Computed values

compound	case	theory	remark	result
hydrogenated amorphous silicon, with 10% H (modelled as H12Si108)	reaction Si-Si + HF → Si-F + H-Si of one molecule with one Si-Si bond, at one 2.49 Å bond picked for a low transition state, with the attacked Si bonded to 4 Si, and the leaving Si to 4 Si at angles of 82°, 111° and 132° to the bond	transition-state theory on r2SCAN+rVV10	not checked against measurements; a learned potential made the glass; other bonds change too; some cells of the glass have a lower form; may be several orders of magnitude too high; the highest of 2 saddles; no tunnelling or back reaction	log₁₀ of the pseudo-first-order rate constant per bond in s⁻¹, in equilibrium with gas at 1 bar and 25 °C -2.0
amorphous sp²-bonded BN	reaction B-N + NH3 → B-NH2 + H-N of one molecule with one B-N bond, at one 1.47 Å bond picked as typical, with the attacked B bonded to 3 N, and the leaving N to 3 B at angles of 110° and 122° to the bond	transition-state theory on r2SCAN+rVV10	not checked against measurements; the glass is a bond-switching model; other bonds change too; may be several orders of magnitude too high; the attacked bond doesn't fully break; no tunnelling or back reaction	log₁₀ of the pseudo-first-order rate constant per bond in s⁻¹, in equilibrium with gas at 1 bar and 25 °C -22.3
TiO2 (amorphous)	reaction Ti-O + H2O → Ti-OH + H-O of one molecule with one Ti-O bond, single typical site: bond length 2.02 Å, Ti under attack with 6 O neighbors, departing O with 3 Ti neighbors and angles to the bond of 101° and 138°	transition-state theory on r2SCAN+rVV10	not checked against measurements; a learned potential made the glass; other bonds change too; may be several orders of magnitude too high; the search is unsure in glasses with a metal; rough, as the saddle's unstable mode wasn't resolved; the attacked bond doesn't fully break; a higher saddle may lie on the way; no tunnelling or back reaction	log₁₀ of the pseudo-first-order rate constant per bond in s⁻¹, in equilibrium with gas at 1 bar and 25 °C -20.0
Al2SiO5 (amorphous)	reaction Si-O + NH3 → Si-NH2 + H-O of one molecule with one Si-O bond, at one Si–O–Al linkage of 156° chosen for a low-energy product, scissile bond 1.6 Å, 4 O around the attacked Si, 1 Si and 1 Al around the leaving O	transition-state theory on r2SCAN+rVV10	not checked against measurements; a learned potential made the glass; other bonds change too; may be several orders of magnitude too high; the search is unsure in glasses with a metal; the highest of 3 saddles; rough, as the saddle's unstable mode wasn't resolved; a higher saddle may lie on the way; no tunnelling or back reaction	log₁₀ of the pseudo-first-order rate constant per bond in s⁻¹, in equilibrium with gas at 1 bar and 25 °C -26.5
Zn2SiO4 (amorphous)	reaction Si-O + HF → Si-F + H-O of one molecule with one Si-O bond, at one 1.6 Å bond of the attacked SiO4 unit, selected for low transition-state energy, the leaving O bridging 1 Si and 1 Zn at an angle of 109°	transition-state theory on r2SCAN+rVV10	not checked against measurements; a learned potential made the glass; other bonds change too; may be several orders of magnitude too high; the search is unsure in glasses with a metal; rough, as the saddle's unstable mode wasn't resolved; a higher saddle may lie on the way; no tunnelling or back reaction	log₁₀ of the pseudo-first-order rate constant per bond in s⁻¹, in equilibrium with gas at 1 bar and 25 °C 1.9
HfAl2O5 (amorphous)	reaction Al-O + H2O → Al-OH + H-O of one molecule with one Al-O bond, one representative site: d(Al–O) = 1.77 Å, attacked Al neighbors 4 O, leaving O neighbors 2 Al + 1 Hf, ∠Al–O–X = 113°, 142° from this bond	transition-state theory on r2SCAN+rVV10	not checked against measurements; a learned potential made the glass; other bonds change too; may be several orders of magnitude too high; the search is unsure in glasses with a metal; rough, as the saddle's unstable mode wasn't resolved; the attacked bond doesn't fully break; a higher saddle may lie on the way; no tunnelling or back reaction	log₁₀ of the pseudo-first-order rate constant per bond in s⁻¹, in equilibrium with gas at 1 bar and 25 °C -15.6
In2O3 (amorphous)	reaction In-O + H2O → In-OH + H-O of one molecule with one In-O bond, at one 2.07 Å bond selected for low transition-state and product energies, attacked In coordinated by 5 O, leaving O by 3 In, In–O–In angles of 90° and 143° to the breaking bond	transition-state theory on r2SCAN+rVV10	not checked against measurements; a learned potential made the glass; other bonds change too; the search is unsure in glasses with a metal; rough, as the saddle's unstable mode wasn't resolved; the attacked bond doesn't fully break; a higher saddle may lie on the way; no tunnelling or back reaction	log₁₀ of the pseudo-first-order rate constant per bond in s⁻¹, in equilibrium with gas at 1 bar and 400 °C 1.9; log₁₀ of the pseudo-first-order rate constant per bond in s⁻¹, in equilibrium with gas at 1 bar and 900 °C 2.8
amorphous SiBCN (hydrogen content 8 at.%, cell composition Si28B24N54C8H10)	reaction Si-C + H2O → Si-OH + H-C of one molecule with one Si-C bond, at one Si–C bond (1.82 Å) chosen for its low-lying transition state, where the attacked Si has 3 N and 1 C neighbors and the leaving C has 1 B and 2 Si, at 106° and 133° to the bond	transition-state theory on r2SCAN+rVV10	not checked against measurements; the glass is a bond-switching model; other bonds change too; this glass's gap and easiest reactions may be those of defects; the attacked bond doesn't fully break; counted from a lower form of the glass; no tunnelling or back reaction	log₁₀ of the pseudo-first-order rate constant per bond in s⁻¹, in equilibrium with gas at 1 bar and 400 °C 5.3; log₁₀ of the pseudo-first-order rate constant per bond in s⁻¹, in equilibrium with gas at 1 bar and 900 °C 5.5
HfSiO4 (amorphous)	reaction Hf-O + NH3 → Hf-NH2 + H-O of one molecule with one Hf-O bond, single reaction site chosen for low ETS and low E_product, 1.97 Å bond, first shell of attacked Hf: 6 O, of leaving O: 2 Hf, θ(Hf–O–Hf) = 107°	transition-state theory on r2SCAN+rVV10	not checked against measurements; a learned potential made the glass; other bonds change too; the search is unsure in glasses with a metal; the attacked bond doesn't fully break; no tunnelling or back reaction	log₁₀ of the pseudo-first-order rate constant per bond in s⁻¹, in equilibrium with gas at 1 bar and 400 °C 0.3; log₁₀ of the pseudo-first-order rate constant per bond in s⁻¹, in equilibrium with gas at 1 bar and 900 °C 4.8
ZrSiO4 (amorphous)	reaction Si-O + H2O → Si-OH + H-O of one molecule with one Si-O bond, one representative site: d(Si–O) = 1.67 Å, attacked Si neighbors 4 O, leaving O neighbors 1 Si + 2 Zr, ∠Si–O–X = 126°, 129° from this bond	transition-state theory on r2SCAN+rVV10	not checked against measurements; a learned potential made the glass; other bonds change too; the search is unsure in glasses with a metal; the attacked bond doesn't fully break; no tunnelling or back reaction	log₁₀ of the pseudo-first-order rate constant per bond in s⁻¹, in equilibrium with gas at 1 bar and 400 °C -3.7; log₁₀ of the pseudo-first-order rate constant per bond in s⁻¹, in equilibrium with gas at 1 bar and 900 °C 0.1
P-doped amorphous SiO2 (PSG) with eight Si atoms for every P atom (simulation cell Si32P4O74)	reaction P=O + NH3 → P(NH2)-OH of one molecule with one P=O bond, at a representative 1.46 Å P=O bond, attack at the P of the PO₄ unit with bonds of 1.46, 1.55, 1.57 and 1.57 Å, double-bond O linked to 1 P	transition-state theory on r2SCAN+rVV10	not checked against measurements; the glass is a bond-switching model; other bonds change too; may be several orders of magnitude too high; no tunnelling or back reaction	log₁₀ of the pseudo-first-order rate constant per bond in s⁻¹, in equilibrium with gas at 1 bar and 25 °C -19.2
Ta2O5 (amorphous)	reaction Ta-O + H2O → Ta-OH + H-O of one molecule with one Ta-O bond, for cleavage of one 2.06 Å bond selected for a low transition-state energy, where the attacked Ta has 5 O neighbors and the departing O has 2 Ta neighbors, with an Ta–O–Ta angle of 139°	transition-state theory on r2SCAN+rVV10	not checked against measurements; a learned potential made the glass; other bonds change too; may be several orders of magnitude too high; the search is unsure in glasses with a metal; the attacked bond doesn't fully break; no tunnelling or back reaction	log₁₀ of the pseudo-first-order rate constant per bond in s⁻¹, in equilibrium with gas at 1 bar and 25 °C 8.4
Zr2Al2O7 (amorphous)	reaction Al-O + NH3 → Al-NH2 + H-O of one molecule with one Al-O bond, single site chosen for a low-energy product: bond length 1.79 Å, Al under attack bound to 4 O, departing O bound to 2 Al and 1 Zr with angles of 112° and 135° to that bond	transition-state theory on r2SCAN+rVV10	not checked against measurements; a learned potential made the glass; other bonds change too; the search is unsure in glasses with a metal; rough, as the saddle's unstable mode wasn't resolved; the attacked bond doesn't fully break; no tunnelling or back reaction	log₁₀ of the pseudo-first-order rate constant per bond in s⁻¹, in equilibrium with gas at 1 bar and 400 °C -10.4; log₁₀ of the pseudo-first-order rate constant per bond in s⁻¹, in equilibrium with gas at 1 bar and 900 °C -3.9
Hf2Si2O5N2 (amorphous)	reaction Si-N + NH3 → Si-NH2 + H-N of one molecule with one Si-N bond, one site chosen for a low TS energy: bond length 1.78 Å, Si under attack bound to 2 O and 2 N, departing N bound to 1 Si and 3 Hf at 98°, 112° and 136° from the bond	transition-state theory on r2SCAN+rVV10	not checked against measurements; a learned potential made the glass; other bonds change too; the search is unsure in glasses with a metal; the highest of 2 saddles; rough, as the saddle's unstable mode wasn't resolved; a higher saddle may lie on the way; no tunnelling or back reaction	log₁₀ of the pseudo-first-order rate constant per bond in s⁻¹, in equilibrium with gas at 1 bar and 400 °C 4.8; log₁₀ of the pseudo-first-order rate constant per bond in s⁻¹, in equilibrium with gas at 1 bar and 900 °C 4.7
amorphous MgSiO3	reaction Mg-O + HF → Mg-F + H-O of one molecule with one Mg-O bond, at one 3.05 Å bond picked as typical, with the attacked Mg bonded to 5 O, and the leaving O to 2 Si at angles of 77° and 149° to the bond	transition-state theory on r2SCAN+rVV10	not checked against measurements; a learned potential made the glass; other bonds change too; may be several orders of magnitude too high; the search is unsure in glasses with a metal; the attacked bond doesn't fully break; counted from a lower form of the glass; no tunnelling or back reaction	log₁₀ of the pseudo-first-order rate constant per bond in s⁻¹, in equilibrium with gas at 1 bar and 25 °C -5.4
Al2O3 (amorphous)	reaction Al-O + NH3 → Al-NH2 + H-O of one molecule with one Al-O bond, reaction at one typical 1.91 Å bond, where the attacked Al has 5 O ligands and the departing O binds 4 Al at 91°, 92° and 156° to that bond	transition-state theory on r2SCAN+rVV10	not checked against measurements; a learned potential made the glass; other bonds change too; the search is unsure in glasses with a metal; rough, as the saddle's unstable mode wasn't resolved; the attacked bond doesn't fully break; no tunnelling or back reaction	log₁₀ of the pseudo-first-order rate constant per bond in s⁻¹, in equilibrium with gas at 1 bar and 400 °C -14.1; log₁₀ of the pseudo-first-order rate constant per bond in s⁻¹, in equilibrium with gas at 1 bar and 900 °C -6.2
Si3N4 (amorphous)	reaction Si-N + H2S → Si-SH + H-N of one molecule with one Si-N bond, for one 1.82 Å Si–N bond chosen for its low-energy transition state, attacked Si coordinated by 4 N, leaving N by 3 Si, Si–N–Si angles 90° and 134° to that bond	transition-state theory on r2SCAN+rVV10	not checked against measurements; a learned potential made the glass; other bonds change too; the highest of 2 saddles; no tunnelling or back reaction	log₁₀ of the pseudo-first-order rate constant per bond in s⁻¹, in equilibrium with gas at 1 bar and 400 °C -21.1; log₁₀ of the pseudo-first-order rate constant per bond in s⁻¹, in equilibrium with gas at 1 bar and 900 °C -10.1
hydrogenated amorphous silicon carbide (SiC:H) with 42% H (modelled as Si40C44H60)	reaction Si-Si + H2 → Si-H + H-Si of one molecule with one Si-Si bond, at one 2.41 Å bond picked as typical, with the attacked Si bonded to 3 C and 1 Si, and the leaving Si to 3 C and 1 Si at angles of 100°, 104° and 118° to the bond	transition-state theory on r2SCAN+rVV10	not checked against measurements; the glass is a bond-switching model; other bonds change too; may be several orders of magnitude too high; the highest of 4 saddles; the search may have missed a lower form; no tunnelling or back reaction	log₁₀ of the pseudo-first-order rate constant per bond in s⁻¹, in equilibrium with gas at 1 bar and 25 °C -62.1
CaMgSi2O6 (amorphous)	reaction Si-O + H2O → Si-OH + H-O of one molecule with one Si-O bond, one representative site: d(Si–O) = 1.62 Å, attacked Si neighbors 4 O, leaving O neighbors 1 Si + 2 Ca, ∠Si–O–X = 94°, 108° from this bond	transition-state theory on r2SCAN+rVV10	not checked against measurements; a learned potential made the glass; other bonds change too; the search is unsure in glasses with a metal; the highest of 2 saddles; a higher saddle may lie on the way; no tunnelling or back reaction	log₁₀ of the pseudo-first-order rate constant per bond in s⁻¹, in equilibrium with gas at 1 bar and 400 °C -3.0; log₁₀ of the pseudo-first-order rate constant per bond in s⁻¹, in equilibrium with gas at 1 bar and 900 °C 0.5
As2Se3 (amorphous)	reaction As-Se + H2O → As-OH + H-Se of one molecule with one As-Se bond, for cleavage of one 2.52 Å bond selected for a low transition-state energy, where the attacked As has 3 Se neighbors and the departing Se has 2 As neighbors, with an As–Se–As angle of 87°	transition-state theory on r2SCAN+rVV10	not checked against measurements; a learned potential made the glass; may be several orders of magnitude too high; includes a lasting rearrangement of the glass; no tunnelling or back reaction	log₁₀ of the pseudo-first-order rate constant per bond in s⁻¹, in equilibrium with gas at 1 bar and 25 °C -1.9
HfO2 (amorphous)	reaction Hf-O + NH3 → Hf-NH2 + H-O of one molecule with one Hf-O bond, single typical site: bond length 2.04 Å, Hf under attack with 6 O neighbors, departing O with 3 Hf neighbors and angles to the bond of 103° and 140°	transition-state theory on r2SCAN+rVV10	not checked against measurements; a learned potential made the glass; other bonds change too; the search is unsure in glasses with a metal; the attacked bond doesn't fully break; counted from a lower form of the glass; no tunnelling or back reaction	log₁₀ of the pseudo-first-order rate constant per bond in s⁻¹, in equilibrium with gas at 1 bar and 400 °C -15.8; log₁₀ of the pseudo-first-order rate constant per bond in s⁻¹, in equilibrium with gas at 1 bar and 900 °C -7.2
amorphous MgAl2O4	reaction Al-O + H2O → Al-OH + H-O of one molecule with one Al-O bond, at one 1.91 Å bond picked as typical, with the attacked Al bonded to 6 O, and the leaving O to 3 Al and 1 Mg at angles of 91°, 95° and 166° to the bond	transition-state theory on r2SCAN+rVV10	not checked against measurements; a learned potential made the glass; other bonds change too; the search is unsure in glasses with a metal; no tunnelling or back reaction	log₁₀ of the pseudo-first-order rate constant per bond in s⁻¹, in equilibrium with gas at 1 bar and 400 °C -11.8; log₁₀ of the pseudo-first-order rate constant per bond in s⁻¹, in equilibrium with gas at 1 bar and 900 °C -5.0
BPSG dielectric containing three boron and two phosphorus atoms per 14 silicon atoms (represented by Si28B6P4O75)	reaction B-O + NH3 → B-NH2 + H-O of one molecule with one B-O bond, one representative bond, r = 1.35 Å, attacked atom B (neighbors O ×3), leaving atom O (neighbors B ×1, Si ×1, bond angle 149°)	transition-state theory on r2SCAN+rVV10	not checked against measurements; the glass is a bond-switching model; other bonds change too; may be several orders of magnitude too high; no tunnelling or back reaction	log₁₀ of the pseudo-first-order rate constant per bond in s⁻¹, in equilibrium with gas at 1 bar and 25 °C -14.0
hydrogenated amorphous silicon carbonitride (SiCN:H) with 39% H (modelled as Si36N22C28H54)	reaction Si-H + NH3 → Si-NH2 + H2 of one molecule with one Si-H bond, at one 1.49 Å bond picked as typical, with the attacked Si bonded to 2 H and 2 C, and the leaving H to 1 Si	transition-state theory on r2SCAN+rVV10	not checked against measurements; the glass is a bond-switching model; may be several orders of magnitude too high; includes a lasting rearrangement of the glass; no tunnelling or back reaction	log₁₀ of the pseudo-first-order rate constant per bond in s⁻¹, in equilibrium with gas at 1 bar and 25 °C -24.3